Calculations on ScNbRuFe [F-43m] with PBEsol yield a ΔHf of -0.3 eV atom⁻¹.
With PET-OMat-S (machine-learned potential), we obtain for TiCoAl₅ [P4/mmm, no. 123] an average volume per atom of 15 Å3/atom.
With r²SCAN, we obtain for BaSr₃SbBr₅ [Imm2, no. 44] a mh* (harmonic average over directions) of 0.653 m0 and an ω_max(Γ) of the simulation cell of 147.7 cm-1.
Calculations on CdZn₂S₃ [Cc, no. 9] (at 4 gigapascals) with PBEsol yield a static relative permittivity of 9.
Calculations on MgCd₂ZnO₄ [R3m, no. 160] with r²SCAN (remark: without LO-TO splitting) yield a maximum zone-center phonon frequency (no LO-TO splitting) of 613 cm-1.
With PBEsol+SOC, we obtain for rock salt SnTe [Fm3̄m, no. 225] (+2% biaxial strain parallel to (111)) a strain energy of 5.070 meV per atom and an average in-plane stress (tensile positive) of 1.288 GPa.
Calculations on Zr₄N₃ [R3̄m, no. 166] with r²SCAN yield an electronic DOS in a window of about ±0.2 eV centered on the Fermi energy of 0.532 states/eV per atom.
With MACE-MPA-0 (machine-learned potential), we obtain for In₃Ti₃AlAs₇ [R3m, no. 160] a bulk elastic modulus of 49 GPa.